DFT results

With GFN1-xTB (tight binding), we obtain for Al₃As₂GaPSb (space group Pm) (+1% (001) biaxial strain) a volume of 23.2 Å3/atom.
Calculations on AuNRhSr₂ (space group P4/mmm) with DFT (r2SCAN) yield a volume of 21.9 Å3/atom.